We ran GGA-PBEsol on Ti3Ni3CdSi2 in Amm2 and found that its calculated energy gap is 0.00 eV.